{"formula": "HfAl", "sg": "Cmcm", "case": "Hf randomly substituted for Al, 12% of Al sites, equivalent to 6.2 per 100 total lattice sites", "xc": "LDA on PBEsol geometries", "density of states at the Fermi level [states/(eV atom)]": 0.66}
{"formula": "VSi2", "sg": "P6222", "case": "free-standing 0.84 nm thick (0001) film, 4 atomic layers", "xc": "PBEsol on rescaled r²SCAN geometries", "density of states at the Fermi level [states/(eV atom)]": 0.679}
{"formula": "Au", "sg": "Fm-3m", "case": "free-standing 0.62 nm thick (100) film, 3 atomic layers", "xc": "PBEsol on rescaled r²SCAN geometries", "density of states at the Fermi level [states/(eV atom)]": 0.310}
{"formula": "W (tungsten)", "sg": "Im-3m", "case": "Al randomly substituted for W, concentration of 12.0 per 100 host sites", "xc": "r²SCAN on PBEsol geometries", "density of states at the Fermi level [states/(eV atom)]": 0.44}
{"formula": "RuSi (ruthenium monosilicide)", "sg": "Pm-3m", "case": "freestanding 0.62 nm thick membrane with (110) surface orientation, made, 3-layer slab", "xc": "PBEsol + non-self-consistent spin-orbit coupling on rescaled r²SCAN geometries", "density of states at the Fermi level [states/(eV atom)]": 0.503}
{"formula": "NiAl (nickel monoaluminide)", "sg": "Pm-3m", "case": "carbon atoms inserted at random interstitial positions, concentration of 2.8 per 100 lattice sites, initially placed at the site identified by a DFT search", "xc": "r²SCAN on PBEsol geometries", "remark": "the interstitials may not be on their most stable site; many interstitials left their starting site", "density of states at the Fermi level [states/(eV atom)]": 0.35}
{"formula": "TaN (tantalum nitride)", "sg": "Fm-3m", "case": "vacancies created by randomly removing Ta atoms, 12% of Ta sites, equivalent to 5.8 per 100 total lattice sites", "xc": "DFT (PBEsol)", "remark": "the perfect host distorts too", "density of states at the Fermi level [states/(eV atom)]": 0.29}
{"formula": "Ta", "sg": "Im-3m", "case": "free-standing 0.63 nm diameter [110] nanowire, 8 atoms per repeat", "xc": "RPBE on rescaled r²SCAN geometries", "remark": "functionals differ widely on its moments; its moments gain little, and may vanish with more k-points", "density of states at the Fermi level [states/(eV atom)]": 1.14}
{"formula": "RhSi (rhodium silicide)", "sg": "Pnma", "case": "suspended 0.58 nm diameter [010]-oriented nanowire, 6 atoms per unit cell, composition Rh₃Si₃", "xc": "PBEsol + non-self-consistent spin-orbit coupling on rescaled r²SCAN geometries", "density of states at the Fermi level [states/(eV atom)]": 0.553}
{"formula": "LiAl (lithium aluminide)", "sg": "Fd-3m", "case": "chemical (antisite) disorder, S_LRO = 0.75, versus 1 for the ordered crystal and 0 for random site occupancy", "xc": "LDA on PBEsol geometries", "density of states at the Fermi level [states/(eV atom)]": 0.24, "E − E_perfect per atom [eV per atom]": 0.048}
{"formula": "Pt (platinum)", "sg": "Fm-3m", "case": "suspended 1.01 nm diameter [100]-oriented nanowire, 21 atoms per period", "xc": "RPBE on rescaled PBEsol geometries", "density of states at the Fermi level [states/(eV atom)]": 2.01}
{"formula": "RhAl (rhodium aluminide)", "sg": "Pm-3m", "case": "suspended 0.49 nm diameter [110]-oriented nanowire, 6 atoms per unit cell, composition Al₃Rh₃", "xc": "RPBE on rescaled r²SCAN geometries", "Fermi-level density of states D(E_F) after broadening (E_F lying in the energy gap) [states/(eV atom)]": 0.0476}
{"formula": "Cu (copper)", "sg": "Fm-3m", "case": "hydrogen atoms inserted at random interstitial positions, concentration of 12.0 per 100 host sites", "xc": "DFT (PBEsol)", "density of states at the Fermi level [states/(eV atom)]": 0.26}
{"formula": "Ta2N", "sg": "P-3m1", "case": "randomly placed Ta vacancies, 6.1 per 100 lattice sites, or 9% of the Ta sites", "xc": "LDA on PBEsol geometries", "density of states at the Fermi level [states/(eV atom)]": 0.39}
{"formula": "Os (osmium)", "sg": "P6₃/mmc", "case": "freestanding 3.09 nm thick membrane with (10-10) surface orientation, made, 26-atomic-layer slab, Os-terminated on both sides with an unrelaxed first interlayer spacing of 0.79 Å", "xc": "PBEsol on rescaled r²SCAN geometries", "remark": "functionals differ widely on its moments", "density of states at the Fermi level [states/(eV atom)]": 0.718}
{"formula": "Mo", "sg": "Im-3m", "case": "free-standing 0.73 nm thick (111) film, 8 atomic layers, with 5.8 N atoms/nm² adsorbed in an ordered layer on the top face", "xc": "r2SCAN meta-GGA", "DOS at E_F per conductor atom [states/(eV atom)]": 0.557}
{"formula": "Rh (rhodium)", "sg": "Fm-3m", "case": "suspended 0.63 nm diameter [110]-oriented nanowire, 6 atoms per period", "xc": "r2SCAN meta-GGA", "remark": "magnetic here, unlike the bulk, perhaps spuriously; functionals differ widely on its moments; a lower magnetic state may have been missed", "density of states at the Fermi level [states/(eV atom)]": 0.785}
{"formula": "TiSi₂ (titanium disilicide)", "sg": "Cmcm", "case": "Ti randomly substituted for Si, 9% of Si sites, equivalent to 6.1 per 100 total lattice sites", "xc": "DFT (PBEsol)", "density of states at the Fermi level [states/(eV atom)]": 0.40}
{"formula": "NbSi₂ (niobium disilicide)", "sg": "P6₂22", "case": "freestanding 0.37 nm thick membrane with (10-10) surface orientation, made, 5 atomic layers, symmetric Si termination, as-cut d_12 = 0.66 Å to the subsurface Si layer", "xc": "RPBE on rescaled r²SCAN geometries", "density of states at the Fermi level [states/(eV atom)]": 0.586}
{"formula": "IrAl", "sg": "Pm-3m", "case": "freestanding 1.48 nm thick membrane with (110) surface orientation, made, 7-layer slab", "xc": "PBEsol + non-self-consistent spin-orbit coupling on rescaled r²SCAN geometries", "density of states at the Fermi level [states/(eV atom)]": 0.267}
{"formula": "CoAl", "sg": "Pm-3m", "case": "free-standing 3.02 nm thick (111) film, 37 atomic layers, both faces Al-terminated", "xc": "DFT (PBEsol)", "density of states at the Fermi level [states/(eV atom)]": 0.374}
{"formula": "Co (cobalt)", "sg": "Fm-3m", "case": "suspended 0.61 nm diameter [110]-oriented nanowire, 7 atoms per period", "xc": "r²SCAN on rescaled PBEsol geometries", "remark": "a lower magnetic state may have been missed", "density of states at the Fermi level [states/(eV atom)]": 0.859}
{"formula": "CuAl₂ (copper dialuminide)", "sg": "I4/mcm", "case": "freestanding 1.84 nm thick membrane with (110) surface orientation, made, 17 atomic layers, Al termination on both faces, as-cut d_12 = 1.35 Å to the subsurface Al layer, ordered N overlayer on the top face, coverage 4.9 atoms nm⁻²", "xc": "PBEsol on rescaled r²SCAN geometries", "DOS at E_F per conductor atom [states/(eV atom)]": 0.330}
{"formula": "Ru", "sg": "P63/mmc", "case": "free-standing 0.7 nm thick (10-10) film, 6 atomic layers, both faces Ru-terminated and cut 0.78 Å above the next layer, with 8.7 O atoms/nm² adsorbed in an ordered layer on the top face", "xc": "r2SCAN meta-GGA", "remark": "magnetic here, unlike the bulk, perhaps spuriously; functionals differ widely on its moments", "DOS at E_F per conductor atom [states/(eV atom)]": 1.09}
{"formula": "Ir", "sg": "Fm-3m", "case": "free-standing 1.09 nm thick (110) film, 8 atomic layers, with 9.5 Cl atoms/nm² adsorbed in an ordered layer on the top face", "xc": "r2SCAN meta-GGA", "remark": "magnetic here, unlike the bulk, perhaps spuriously; functionals differ widely on its moments", "DOS at E_F per conductor atom [states/(eV atom)]": 1.02}
{"formula": "MoSi2", "sg": "I4/mmm", "case": "free-standing 1.13 nm thick (110) film, 5 atomic layers", "xc": "PBEsol + non-self-consistent spin-orbit coupling on rescaled r²SCAN geometries", "density of states at the Fermi level [states/(eV atom)]": 0.305}
{"formula": "RuAl", "sg": "Pm-3m", "case": "randomly placed interstitial H atoms, 2.8 per 100 lattice sites", "xc": "LDA on PBEsol geometries", "density of states at the Fermi level [states/(eV atom)]": 0.74}
{"formula": "Al₃Sc (scandium trialuminide)", "sg": "Pm-3m", "case": "freestanding 0.71 nm thick membrane with (111) surface orientation, made, slab of 3 atomic layers, ordered O adlayer (3.5 atoms/nm²) on the top surface", "xc": "PBEsol on rescaled r²SCAN geometries", "DOS at E_F per conductor atom [states/(eV atom)]": 0.567}
{"formula": "Nb", "sg": "Im-3m", "case": "free-standing 1.97 nm diameter [111] nanowire, 48 atoms per repeat", "xc": "PBEsol on rescaled r²SCAN geometries", "density of states at the Fermi level [states/(eV atom)]": 1.18}
{"formula": "Ni2Al3", "sg": "P-3m1", "case": "antisite disorder, long-range order parameter 0.90, where 1 is ordered and 0 random", "xc": "LDA on PBEsol geometries", "density of states at the Fermi level [states/(eV atom)]": 0.31, "E − E_perfect per atom [eV per atom]": 0.076}
{"formula": "NiSi₂ (nickel disilicide)", "sg": "Fm-3m", "case": "freestanding 4.97 nm thick membrane with (111) surface orientation, made, 48 atomic planes, both surfaces ending in Si 0.78 Å above the adjacent Ni plane as cut", "xc": "RPBE on rescaled r²SCAN geometries", "density of states at the Fermi level [states/(eV atom)]": 0.305}
{"formula": "Ru₂Al₃", "sg": "I4/mmm", "case": "Al randomly substituted for Ru, 15% of Ru sites, equivalent to 6.0 per 100 total lattice sites", "xc": "r²SCAN on PBEsol geometries", "density of states at the Fermi level [states/(eV atom)]": 0.27}